V3Cr3Si2 (R32) was studied in r2SCAN, where its 3d-projected local density of states at the Fermi level per eV per vanadium atom equals 0.43, its 3d-projected local density of states at the Fermi level per eV per chromium atom equals 0.61 and its 3p-projected local density of states at the Fermi level per eV per silicon atom equals 0.062. Ba$_{6}$AsN$_{2}$Br$_{3}$ (C2/m, #12) was studied in r²SCAN+rVV10 shifted to the HSE06 gap, where its refractive index along c* at a wavelength of 589 nm equals 2.49, its refractive index at 589 nm for light polarized along b equals 2.60 and its refractive index n along [100] at λ = 589 nm equals 2.61.